Simulation summary

Calculations on the elementary step NH3* + O* ⟶ NH2* + OH* on O-precovered Ru(0001) at 5.9 O per nm² (1.02 nm² cell) with RPBE//rev-vdW-DF2 (remark: not checked against measurements) yield a reaction energy with each species adsorbed separately of 0.89 eV.
With RPBE//rev-vdW-DF2, we obtain for Ti(CH3)Cl(ads) → TiCl(ads) + CH3(ads) on mixed-terminated (N/Ti) TiN(100) (remark: this method puts whole depositions too far uphill) a reaction energy with each species adsorbed separately of 1.26 eV.
Calculations on the reaction CHCCHCCH* → CHCCHCC* + H* on Al/Ir-terminated IrAl(110) with r2SCAN+rVV10//rev-vdW-DF2 (remark: not checked against measurements) yield a reaction energy with each species adsorbed separately of 0.01 eV.
Calculations on the reaction MoCl5 → MoCl4* + Cl* at a full inhibitor layer of aniline (bound by aniline + OH* → C6H6N* + H2O; 2.7 per nm²) on native oxide of molybdenum, modeled as amorphous MoO3 with 4.1 OH per nm² (1.46 nm² cell) with rev-vdW-DF2//r2SCAN+rVV10 (remark: not checked against measurements; one patch of a glass that a learned potential made) yield an E(adsorbed products) − E(separated reactants) of -0.83 eV.
With ωB97M-V//r2SCAN+rVV10, we obtain for the reaction OH* + CF3COOH → O2CCF3* + H2O on amorphous SiO2 surface with an OH density of 4.1 nm⁻² (1.45 nm² cell) (remark: not checked against measurements; one patch of a glass that a learned potential made; the slab has a lower form) an E(adsorbed products) − E(separated reactants) of -0.51 eV, a ΔEr for non-interacting reactants going to non-interacting products of 0.08 eV, an energy of the separated products relative to the separated reactants, with surface annealing of -0.08 eV and a ΔE_des (gaseous product) of 0.59 eV.
Calculations on c-[CH(O)CHCHCHCHCH]* → CHCHCHCHCHCHO* on Rh(111) with RPBE//rev-vdW-DF2 (remark: not checked against measurements) yield a reaction energy with each species adsorbed separately of 0.05 eV.
Calculations on the elementary step Nb(CH3)2Cl2* + * → Nb(CH3)Cl2* + CH3* on Si-terminated NbSi2(10-12) with r2SCAN+rVV10//rev-vdW-DF2 (remark: this method puts whole depositions too far uphill; the surface itself rearranges) yield a reaction energy with each species adsorbed separately of -1.36 eV.
With rev-vdW-DF2, we obtain for the reaction MoH2Cp2* + H* → MoHCp2* + H2* on Mo(321) (remark: this method puts whole depositions too far uphill) a reaction energy with each species adsorbed separately of -0.02 eV.
With PBE0-D3(BJ) on r2SCAN+rVV10 geometries, we obtain for the reaction Si-C + H2O → Si-OH + H-C of one molecule with one Si-C bond in Si40C44H60 model of a-SiC:H at 42 at% H (at one 1.9 Å bond picked as typical, with the attacked Si bonded to 4 C, and the leaving C to 2 H and 2 Si at angles of 106°, 108° and 109° to the bond) (remark: the same calculation in r2SCAN+rVV10 missed its lab check on reaction energies; the glass is a bond-switching model) a ΔEr with respect to the isolated gas molecule and the empty glass host (exothermic if < 0) of 0.93 eV.
Calculations on the reaction [C2H3O2]* + Mo(C6H6)2 → [C2H3O2]Mo(C6H6)* + C6H6 at a full inhibitor layer of acetic acid (bound by AcOH → C2H3O2* + ½ H2; 7.4 per nm²) on clean (110) surface of tungsten (1.48 nm² cell) with r2SCAN+rVV10 (remark: not checked against measurements; a structure isn't fully relaxed) yield an E(adsorbed products) − E(separated reactants) of 0.90 eV and a ΔEr for non-interacting reactants going to non-interacting products of 1.28 eV.
Calculations on the reaction Ir(MeCp)(cod)* + O* → Ir(cyclo[CCH2CH2CHCHCH2CH2CH])(MeCp)* + OH* on Ir(211) (cod: 1,5-cyclooctadiene) with rev-vdW-DF2 (remark: this method puts whole depositions too far uphill) yield a reaction energy with each species adsorbed separately of -1.15 eV.
With HSE06-D3(BJ)//r2SCAN+rVV10, we obtain for the reaction [C4H11N]* + MoCl5 → [C4H11N]·MoCl5 at a full inhibitor layer of butylamine (bound by BuNH2 → C4H11N*; 1.7 per nm²), less one molecule per cell, on amorphous Si3N4 with surface densities of 4.3 NH2 and 4.3 NH per nm² (1.16 nm² cell) (remark: not checked against measurements; its edge-sharing tetrahedra may be unusually reactive; one patch of a glass that a learned potential made; the slab has a lower form) an E(adsorbed products) − E(separated reactants) of -0.25 eV and a ΔEr for non-interacting reactants going to non-interacting products of 0.98 eV.